gaseous SnCl3(NC4H8), name: trichloro(pyrrolidino)tin by ωB97X-D3(BJ) -> largest ∠Cl–Sn–N 113 degrees